First-principles data

orthorhombic TiV$_3$O$_8$ (space group Immm) / PET-OMat-S (machine-learned potential) / mean atomic volume: 10.4 Å3/atom
rhombohedral CaSc$_4$NiO$_8$ (space group R3m), point defect F$_{O}$ (next to 1 Ni and 3 Sc), 1 in 16 / DFT (PBEsol) / computed ε(lowest unoccupied) − ε(highest occupied): 0.126 eV